crystal, space group, system, theory, remark, result
Ca2VO3, Immm, "+1.6% uniaxial deformation along [010], cell otherwise fixed", vdW-DF-cx, -, net moment 0.00 μB/atom
Al3GaSb2Bi2, Fmm2, -2% uniaxial strain along [010], PBEsol+D3(BJ), -, "energy relative to the unstrained cell 2.853 meV/atom; uniaxial stress, positive in tension -1.522 GPa"
NbCo2Zn, Fm-3m, -1.2% (001) biaxial strain, HSE06, doubtful, volume 13.8 Å³/atom
Na2YKI5Br, P1, -, PBEsol, doubtful, hole mass (harmonic mean over directions) 1.465 m_e
Al3Si, Pm-3m, -, HSE06, doubtful: it includes the strain energy of another functional's geometry, energy of formation 0.14 eV/atom
Cs2CoS2F, P-3m1, +2.25% [0001] uniaxial strain, PBEsol, -, theoretical smallest direct gap 0.957 eV
MnIrBr6, R-3, -, vdW-DF-cx, -, energy of formation -0.83 eV/atom
PbGe3Si, Imm2, -1.5% [010] uniaxial strain, r2SCAN, -, lattice constant a 4.146 Å; lattice constant b 4.076 Å; lattice constant c 29.89 Å; density 5.959 g/cm³; mean distance to the nearest neighbour 2.502 Å; shortest distance from Ge to its first shell of neighbours 2.437 Å